Simulation summary

- HCOOH* → HCOO* + H* on Rh(211) at a MeCp precoverage of 1.7 nm⁻², slab area 1.78 × 10⁻¹⁴ cm² per cell: harmonic transition-state theory on RPBE//rev-vdW-DF2 (remark: the layer has a lower arrangement that the search missed; any barrier to entering the layer is left out) log10 of the probability of reaction per impinging gas molecule at 300 °C, provided the layer does not block it -1.9
- CH₃CH(CH₃)OH* → CH₃C(CH₃)OH* + H* on Cp-precovered Mo(110) (2.3 Cp/nm²), slab area 1.75 × 10⁻¹⁴ cm² per cell: harmonic transition-state theory on rev-vdW-DF2 (remark: this method missed its lab check on clean surfaces' barriers; any barrier to entering the layer is left out; may be too fast, as any rise to the separated fragments isn't counted) log10 of the probability of reaction per impinging gas molecule at 300 °C, provided the layer does not block it -5.0